DFT results

Compound & Symmetry & System & Method & Remark & Result \\
\hline
CdCu$_2$SiS$_2$Se$_2$ & No. 5 & Zn substitutional on Cd, 1 in 4 & PBEsol & - & energy of substitution -0.12 eV \\
Pb$_3$MgS$_3$Se(010) slab & No. 8 & 4.1 Å film & HSE06 & - & ionisation energy 5.43 eV \\
YScAg$_4$ intermetallic & No. 65 & (100) slab, 10.2 Å film & rev-vdW-DF2 & - & WF 3.96 eV \\
Y$_3$ScPt$_4$Ag$_4$ intermetallic & No. 8 & - & r2SCAN & - & density of states within about 0.4 eV of the Fermi energy 0.456 states/eV per atom; enthalpy of mixing ΔH$_{mix}$ from the Cmcm end members YPtAg and ScPtAg 10.20 meV/atom \\
Ag$_2$Zn$_3$Al$_2$ intermetallic & No. 12 & - & r2SCAN & - & density of states within about 0.4 eV of the Fermi energy 0.306 states/eV per atom \\
HfPdTe4 & P-3m1 & P substituting for Te (next to 3 Pd), 1 in 16 & HSE06 & doubtful: it includes the strain energy of another functional's geometry & energy of substitution 0.81 eV \\
TiVO$_4$ (titanium vanadium oxide) & No. 26 & (110) slab, 10.4 Å film & r2SCAN & - & net magnetization 0.17 μB/atom \\
SrCa2In2As4 & C2/m & - & PET-OMat-S (machine-learned potential) & - & volume per atom 29.8 Å³/atom \\
Mg$_3$Ta$_6$O$_{11}$ (magnesium tantalum oxide) & No. 164 & Se substitutional on O (next to 4 Ta), 1 in 22 & HSE06 & doubtful: it includes the strain energy of another functional's geometry & energy of substitution 6.46 eV \\
HfSnPtSe$_6$ (hafnium tin platinum selenide) & No. 8 & - & HSE06+D3 & - & a 14.35 Å; b-axis length 3.744 Å; lattice parameter c 8.611 Å; theoretical density 7.247 g/cc; average nearest-neighbor distance 2.572 Å; ∠(a, c) of the conventional cell 106.8 degrees \\
CdRaSbF & No. 129 & neutral vacancy on the Sb sublattice, 32-atom cell, from the pure elements & HSE06 & doubtful: it includes the strain energy of another functional's geometry & defect formation energy 1.98 eV \\
Sc$_6$P$_3$Sb$_2$Bi & No. 12 & - & PET-MAD-S 1.6 (machine-learned potential) & - & arithmetic mean of the Voigt and Reuss shear moduli 54.07 GPa; E$_{Hill}$ 131.9 GPa; ω$_{max}$(Γ) of the simulation cell 299.5 1/cm; Poisson's ratio (Voigt–Reuss–Hill average) 0.220; longitudinal wave velocity of the polycrystalline aggregate 5.438 km/s; v$_t$ (polycrystal) 3.257 km/s \\
Hf$_{10}$Ga$_6$C (hafnium gallium carbide) & No. 162 & neutral native Ga interstitial, 34-atom cell, from the pure elements & r2SCAN & - & defect formation energy 0.72 eV \\
CuGe2P3 & Imm2 & neutral P interstitial, 30-atom cell & HSE06 & - & density of states within about 0.4 eV of the Fermi energy 0.100 states/eV per atom \\
Sc$_3$Hf$_2$N$_4$ (scandium hafnium nitride) & No. 12 & - & HSE06 & doubtful: it includes the strain energy of another functional's geometry & ΔH$_f$ -1.77 eV atom⁻¹ \\
ZnCa$_2$NAs & No. 123 & Sb substitutional on As, 1 in 6 & WC & doubtful: it includes the strain energy of another functional's geometry & energy of substitution 0.39 eV \\
Sn$_3$GeSi$_2$N$_8$ & No. 160 & neutral Sn antisite on the Si site (4-fold site), 28-atom cell, from the pure elements & r2SCAN & - & defect formation energy 2.17 eV \\
MgLa$_2$Ir$_3$Ge$_4$ (magnesium lanthanum iridium germanide) & No. 21 & Ga substitutional on Ge (site 1 of 3), 1 in 12 & r2SCAN & - & density of states within about 0.4 eV of the Fermi energy 0.557 states/eV per atom \\
Pt$_2$NiZn intermetallic & No. 139 & (100) slab, 9.7 Å film & HSE06 & - & calculated energy gap 0.00 eV \\
MnGa2O4 & C2/m & (010) surface, 6.0 Å film & r²SCAN+rVV10 & not the ground state & electron affinity (EA) 3.69 eV \\
copper (Cu) & - & vanadium on a lattice site, 1 in 27 & optPBE-vdW & - & density of states within about 0.4 eV of the Fermi energy 0.420 states/eV per atom; spin polarization P close to the Fermi level 18.53 %; net magnetic moment of the simulation cell (spin only) 2.721 Bohr magnetons; max. atomic spin moment m$_s$ 1.972 Bohr magnetons \\
Rb4SSe & R-3m & - & r2SCAN & - & ΔH$_f$ -1.25 eV atom⁻¹ \\
Zr$_3$TiMo$_2$N$_6$ (zirconium titanium molybdenum nitride) & No. 12 & - & r²SCAN+D3(BJ) & - & volume per atom 11.2 Å³/atom \\
SnFBr & No. 11 & isolated sheet, 3 layers & LDA & - & electron affinity (EA) 2.63 eV \\